When a defect pair of a P dopant on a Si site and a H interstitial (P<sub>Si</sub>–H<sub>i</sub>) in ZrSiO<sub>4</sub> [I4<sub>1</sub>/amd, tetragonal] (charge -2, C1 symmetry, local vibrational mode: the 2nd highest of 2, a bend or wag of H across its bond to P) is calculated with DFT (r2SCAN) (remark: the structure may be metastable in r2SCAN), the harmonic wavenumber is 1517 cm-1.

When the etch step H(g) → H (on the site's own Si), with the surface's N-Si parted (the first reaction of H• near the Si-N back bond (to *NH) of (*N)2(*NH)SiF) on β-Si3N4(0001) with 6.0 F and 6.0 NH per nm² (1.50 nm² cell) is calculated with r2SCAN+rVV10, the change in the cell's outward dipole (with the products adsorbed, from the surface before the step) is -0.07 e Å.